Calculated properties

CrZnSe2 (P3m1) by PET-OMat-S (machine-learned potential) => ΔH_f -0.4 eV/atom
CrFe12Si3 (Pm-3m) by PBE => ΔH_f -0.2 eV/atom
MoSTe (R3m, rhombohedral) by LDA => ΔH_f -0.6 eV/atom
ScInN2 (R-3m) by r2SCAN (remark: doubtful: it includes the strain energy of another functional's geometry) => ΔH_f -1.0 eV/atom
thulium cobalt boride Tm2Co3B6 (Cmmm, orthorhombic) by PBE => ΔH_f -0.6 eV/atom
silver indium tin antimonide Ag3In3SnSb (Pmm2, orthorhombic) by PBE+D3 (remark: doubtful: it includes the strain energy of another functional's geometry) => ΔH_f 0.1 eV/atom
LaYAl2O6 (Fm-3m) by PBE (remark: doubtful: it includes the strain energy of another functional's geometry) => ΔH_f -3.2 eV/atom
thorium indium carbide ThIn4C4 (I4/m, tetragonal) by r2SCAN => ΔH_f 0.6 eV/atom